| crystal | symmetry | system | functional | result |
|---|---|---|---|---|
| Ta3Mo2Fe | P4/mmm, tetragonal | (110) surface plane, d_slab = 8.9 Å | DFT (r2SCAN) | workfunction 4.7 eV |
| Ba2CuGe3 | Fmmm, orthorhombic | - | DFT (r2SCAN) | lattice parameter a 8.602 Å; lattice parameter b 10.01 Å; c-axis lattice parameter 14.89 Å |
| MgSc2In | Cmcm, orthorhombic | Zn at the In position (ZnIn), 1 out of 12 | DFT (PBEsol) | substitution energy 0.6 eV |
| Ga5Al3P5As3 | P1, triclinic | Si at the Al position (SiAl) (next to 1 As, 1 Ga and 2 P), 1 out of 6 | DFT (PBEsol) | substitution energy 0.9 eV |